Simulation summary

When K2PdCdHgCl8 (space group Cm) is calculated with DFT-PBEsol, the formation energy from the elements is -1.17 eV/atom.
When SrPdAuSi2 (space group I-4m2) is calculated with DFT (LDA) (remark: doubtful: it includes the strain energy of another functional's geometry), the formation energy from the elements is -0.68 eV/atom.
We ran AM05 on FrYPo2 (space group P6_3/mmc) and found that its formation energy from the elements is -1.06 eV/atom.
We ran DFT-r2SCAN on Rh4Al3GaGe2 (space group Cm) and found that its formation energy from the elements is -0.68 eV/atom.
We ran rev-vdW-DF2 on BaCaO20 (space group I4/mmm) and found that its formation energy from the elements is -0.47 eV/atom.
When Ba3In2As2P2 (space group Cm) is calculated with DFT-HSE06, the formation energy from the elements is -0.94 eV/atom.
We ran rVV10 on LiSrP (space group P63/mmc) (remark: doubtful: it includes the strain energy of another functional's geometry) and found that its formation energy from the elements is -1.05 eV/atom.
We ran mBEEF on Ti2FePt (space group P4/mmm) (remark: doubtful: it includes the strain energy of another functional's geometry) and found that its formation energy from the elements is -0.65 eV/atom.
We ran DFT-PBEsol on Sc2Hf2BiAs (space group Imma) and found that its formation energy from the elements is -0.64 eV/atom.
We ran DFT (LDA) on NiSn6Bi (space group C2/m) (remark: doubtful: it includes the strain energy of another functional's geometry) and found that its formation energy from the elements is 0.10 eV/atom.
When VWGe4 (space group C2/m) is calculated with PET-MAD-S 1.6 (machine-learned potential), the formation energy from the elements is 0.03 eV/atom.
When Hf2TeSe5 (space group Pm) is calculated with r2SCAN+D3(BJ), the formation energy from the elements is -1.11 eV/atom.
We ran DFT-r2SCAN on HfMoN2 (space group P-6m2) and found that its formation energy from the elements is -1.10 eV/atom.
When Y3LuW4N12 (space group C2) is calculated with DFT-HSE06, the formation energy from the elements is -1.08 eV/atom.
When W3Ga (space group Pm-3n) is calculated with DFT (LDA) (remark: doubtful: it includes the strain energy of another functional's geometry), the formation energy from the elements is 0.03 eV/atom.
We ran MACE-MPA-0 (machine-learned potential) on La3BiO3 (space group C2/m) and found that its formation energy from the elements is -2.92 eV/atom.